MgMnI6 (space group R3, no. 146) by r2SCAN+rVV10 -> net magnetic moment μ 0.38 Bohr magnetons per atom
KZnP (space group P-6m2) by HSE -> calculated minimum direct band gap 1.67 eV
BaGe4 (space group I4/mmm, no. 139) by r²SCAN -> volume 24.7 Å³/atom
ditellurium chloride (space group Pnma, no. 62) by r2SCAN+rVV10, averaged at 300 K -> mean hole effective mass mh* 0.35 m_e
rubidium beryllium fluoroborate (space group R-3c, no. 167) by r²SCAN -> ρ_calc 2.96 g/cm^3, signed distance to the hull of all other phases (positive above) -31 meV/atom, cohesive energy per atom 5.80 eV atom⁻¹
Rb2NaScF6 (space group Fm-3m) by r2SCAN+rVV10 (remark: without LO-TO splitting) -> highest Γ-point phonon frequency 525 cm⁻¹
Cs2MgH4 (space group C2/m) by r2SCAN+rVV10 -> pressure dependence of the mean index of refraction d⟨n⟩/dP 42.28 10⁻³ per GPa, max. stress optical coefficient (SOC) 17.3 per TPa, highest AO figure of merit for longitudinal acoustic waves 44.83 10⁻¹⁵ s³/kg, max. Brillouin FOM (n⁷p²/ρv) 385.9 10⁻⁹ m² s/kg
BiBrF2 (space group Aem2, no. 39) by HSE -> calculated band gap Eg 2.56 eV
Lu5Hg2N5 (space group I4/mmm, no. 139) by r2SCAN+rVV10, from the optical spectrum -> Drude plasma frequency 2.42 eV
Zn2PCl (space group P-4m2) by r2SCAN+rVV10 -> shear modulus G 24.9 GPa, tensile modulus 64.8 GPa
Tl2BeCl4 (space group Pnma, no. 62) by r2SCAN+rVV10 -> volume 25.5 Å³/atom
CaPtH6 (space group F-43m) by r²SCAN -> volume 11.2 Å³/atom
zinc diphosphide (space group P43212, no. 96) by r²SCAN -> heat of formation -0.15 eV atom⁻¹; vs measured: ZnP2 (phase not stated): formation enthalpy -24.3 kcal/mol (298 K)
TlZnMoO4(OH) (space group P21) by DD-r2SCANH with spin-orbit coupling -> difference between the lowest direct and fundamental band gaps (E_dir − Eg) in DD-r2SCANH 0.07 eV
RbAu5P2 (space group R3m) by r²SCAN -> ρ_calc 8.06 g/cm^3, signed distance to the hull of all other phases (positive above) 189 meV/atom, cohesive energy per atom 3.17 eV atom⁻¹, DOS at EF 0.08 per eV per atom
ordered In0.5Ga0.25Al0.25P (space group I-4, no. 82) by r²SCAN -> ρ_calc 4.09 g/cm^3, signed distance to the hull of all other phases (positive above) 7 meV/atom, cohesive energy per atom 3.60 eV atom⁻¹